Simulation summary

RPBE ΔSCF on r2SCAN+rVV10 geometries gives a surface O atom (bonded to 3 Ti; 0.2 Å below the adsorbate-free surface's top heavy atom) beside the adsorbed product of the step O-H* + AlMe3 → O-AlMe2* + CH4 on TiN(111) covered by 2/3 ML O + 1/3 ML OH, both on the N sites that continue the bulk lattice (adsorption density 1.08 nm⁻²) (remark: its lab check passed, but had no case like this; an idealized termination; the product may have lower forms) a core-level O 1s binding energy (from the Fermi level, calibrated to one measured line) of 529.99 eV.